DFT results

compound & system & functional & rise of the Ga (at 10.19 fs) [Å] & rise of the Ga (at 21.97 fs) [Å] & rise of the Ga (at 35.38 fs) [Å] & rise of the Ga (at 47.48 fs) [Å] & rise of the Ga (at 62.59 fs) [Å] & rise of the Ga (at 78.1 fs) [Å] \\
\hline
GaAs(100)-(2×2), ending in As-S pairs & recoil ejection of Ga from the surface, kick along the outward normal to the Ga atom, which has 3 Ga-As and 1 Ga-S bonds to the surface and lies 1.50 Å below the highest atom, 1.28 nm² cell at 0 K, one trajectory after a recoil of 9.38 eV & r2SCAN molecular dynamics & 0.51 & 1.04 & 1.57 & 2.01 & 2.53 & 3.05 \\